Simulation summary

KAcSnPbSe4 (I-4m2) was studied in PET-MAD-S 1.6 (machine-learned potential), where its E_form equals -1.25 eV per atom.
Within HSE06+D3(BJ), Ti3TeS5 (Cm, monoclinic) (remark: doubtful) is found to have a calculated energy band gap of 0.37 eV.
Within r²SCAN, HfNi2Si2 (I4/mmm, tetragonal) (-2% uniaxial strain along [001]) is found to have an a-axis length of 3.755 Å, a cell length c of 9.428 Å, a density of 8.797 g/cc, a mean distance to the closest neighbouring atom of 2.367 Å, a shortest Hf–neighbor distance in the first coordination shell of 2.890 Å and a distance from Hf to its farthest first-shell neighbor of 3.013 Å.
Within optB88-vdW, W2AlNi (Pmm2) is found to have an E_form of 0.07 eV per atom.